SbPS (#1)
functional: r2SCAN+rVV10
mean electron effective mass: 0.38 electron masses

C6H7N2NaO6 (P-1)
functional: r2SCAN+rVV10
mean electron effective mass: 9.70 electron masses

SrBe(OH)4 (I41/acd)
functional: DFT-r2SCAN
mean electron effective mass: 0.53 electron masses

HfVO₄ (#109)
functional: r2SCAN+U
mean electron effective mass: 3.60 electron masses

Rb₃SmTb₂Te₆ (#12)
functional: r2SCAN+rVV10
mean electron effective mass: 0.48 electron masses

Cu₂CrSe₄ (#121)
functional: r2SCAN+rVV10
mean electron effective mass: 1.80 electron masses

Mg₁₄ZnCrO₁₆ (#47)
functional: r2SCAN+U
mean electron effective mass: 2.30 electron masses

Ba₂CaB₆O₁₂ (#167)
functional: DFT-r2SCAN
mean electron effective mass: 0.57 electron masses

CrTaF₆ (#225)
functional: r2SCAN+U
mean electron effective mass: 5.20 electron masses

K₂La₂PaSe₆ (#12)
functional: r2SCAN+rVV10
mean electron effective mass: 3.80 electron masses

K₆Br₃Cl₂F (#12)
functional: r2SCAN+rVV10
mean electron effective mass: 0.44 electron masses

MnGa2Br6Cl2 (C2/m)
functional: r2SCAN+U+rVV10
mean electron effective mass: 0.54 electron masses

KGdCoO₃ (#63)
functional: r2SCAN+U
mean electron effective mass: 1.00 electron masses

C₈H₁₆N₂O₆ (#14)
functional: r2SCAN+rVV10
mean electron effective mass: 30.00 electron masses

BaHgSnS₄ (#40)
functional: r2SCAN+rVV10
mean electron effective mass: 0.35 electron masses

Pb₃Bi₂Se₂S₄ (#166)
functional: r2SCAN+rVV10
mean electron effective mass: 0.23 electron masses